Computed values

Compound	Space group	Case	Method	Median mean free path (MFP) of heat-conducting phonons [nm]	κ-weighted median phonon speed [km/s]	τ_median of heat-conducting phonons [ps]
Ni3(AsO4)2	Cmce	at 600 K	r2SCAN+U	35	3.5	8.6